Computed values

Calculations on K5BaH7 [Cmcm] with r2SCAN with spin–orbit coupling yield a SOC-induced valence-band spin splitting of 0.00 meV, a VB spin-splitting coefficient α of 0.00 eV Å, a magnitude of the conduction-band spin splitting of 0.00 meV and a conduction-band spin-splitting coefficient α of 0.00 eV Å. Calculations on CaMg2FeH8 [P-3m1] with r2SCAN with spin–orbit coupling yield a SOC-induced valence-band spin splitting of 0.00 meV, a VB spin-splitting coefficient α of 0.00 eV Å, a magnitude of the conduction-band spin splitting of 0.00 meV and a conduction-band spin-splitting coefficient α of 0.00 eV Å. With r2SCAN with spin–orbit coupling, we obtain for Sr5B4TeO14 [P4/mnc] a SOC-induced valence-band spin splitting of 0.00 meV, a VB spin-splitting coefficient α of 0.00 eV Å, a magnitude of the conduction-band spin splitting of 0.00 meV and a conduction-band spin-splitting coefficient α of 0.00 eV Å. With r2SCAN with spin–orbit coupling, we obtain for Na2TlGaSe4 [I-42m, No. 121] a SOC-induced valence-band spin splitting of 22 meV and a magnitude of the conduction-band spin splitting of 2 meV.